gas-phase dissociative ionization e⁻ + Se(NMe2)2 → Se(NMe2)⁺ + NMe2 + 2 e⁻
functional: PBE0-D3(BJ)//ωB97X-D3(BJ)
remark: not checked against measurements
thermochemical reaction threshold ΔE(0 K): 9.50 eV

electron-induced heterolytic cleavage RhCl(CO) → Rh(CO)⁺ + Cl⁻ in the gas phase
functional: B2GP-PLYP-D3(BJ)//ωB97X-D3(BJ)
remark: not checked against measurements; a ground state's spin is unsure
thermochemical reaction threshold ΔE(0 K): 7.62 eV

dissociative (e,2e) reaction of gas-phase GaCl₂(OH₂) leading to neutral GaCl(OH₂) and the Cl⁺ ion
functional: PBE0-D3(BJ)//ωB97X-D3(BJ)
remark: not checked against measurements
thermochemical reaction threshold ΔE(0 K): 15.35 eV

the gas-phase dissociative ionization e⁻ + SiEtCl2 → SiEtCl⁺ + Cl + 2 e⁻
functional: CCSD(T)//ωB97X-D3(BJ)
remark: not checked against measurements
thermochemical reaction threshold ΔE(0 K): 11.76 eV

dissociative attachment process e + NiHBr → Br + NiH⁻ in the gas phase
functional: B2GP-PLYP-D3(BJ)//ωB97X-D3(BJ)
remark: not checked against measurements; a ground state's spin is unsure
thermochemical reaction threshold ΔE(0 K): 2.84 eV

the gas-phase dissociative electron attachment e⁻ + Ru(chd)(CO)3 → Ru(CO)3⁻ + chd, chd: 1,3-cyclohexadiene
functional: r2SCAN-D4//ωB97X-D3(BJ)
remark: not checked against measurements
thermochemical reaction threshold ΔE(0 K): 0.78 eV

gas-phase dissociative ionization e⁻ + Ru(Me-amd)(CO)2 → Ru(Me-amd)(CO) + CO⁺ + 2 e⁻, Me-amd: N,N'-dimethylacetamidinato
functional: PBE0-D3(BJ)//ωB97X-D3(BJ)
remark: not checked against measurements
thermochemical reaction threshold ΔE(0 K): 16.43 eV

electron-induced heterolytic cleavage CuCl₂ → CuCl⁺ + Cl⁻ in the gas phase
functional: B2GP-PLYP-D3(BJ)//ωB97X-D3(BJ)
remark: not checked against measurements
thermochemical reaction threshold ΔE(0 K): 8.45 eV